| formula | symmetry | functional | distance between the nearest palladium and fluorine atoms [angstrom] | distance between the nearest sodium and fluorine atoms [angstrom] | distance between the nearest rubidium and fluorine atoms [angstrom] |
|---|---|---|---|---|---|
| F6 Na1 Pd1 Rb2 | I4/mmm, No. 139 | r2SCAN meta-GGA | 1.96 | 2.23 | 2.98 |